Calculated properties

1. Co in P63/mmc, (20-21) surface, unreconstructed, terrace ending in a close pair of planes, vicinal to (10-11), lowest-energy edge termination in PBEsol, whose least coordinated atom is Co with 8 neighbours: DFT-PBEsol (remark: not checked against measurements) work function Φ 4.88 eV [lab value: Co (phase not stated): work function 5 eV (clean surface in vacuum)]